* ZrTiCr$_{4}$ (No. 164): DFT (r2SCAN) net magnetization 0.00 μB/atom
* Zr$_{4}$C$_{3}$N (No. 166): DFT (r2SCAN) crystal density 6.70 g/cm3, decomposition energy (negative if stable) 7 meV atom⁻¹, E$_{coh}$ per atom 7.58 eV per atom, DOS at the Fermi level 0.14 per eV per atom
* Sc$_{2}$TiN$_{3}$ (No. 164): DFT (r2SCAN) B$_{0}$ 240 GPa
* CsTa(PO4)2 (C2/m): hybrid DFT (HSE06) calculated direct band gap 5.27 eV